Calculated properties

compound & system & theory & remark & quadrupole coupling constant C_Q of ¹¹⁵In [MHz] & η (EFG) \\
\hline
low-density a-InGaZnO4 (ρ = 5.53 g/cm³) & In atom (bonded to 5 O at 2.09 to 2.43 Å), defect-free, quenched sample 1 & r²SCAN & such values missed their lab check, which had only other elements; a learned potential made the glass & -189 & 0.35 \\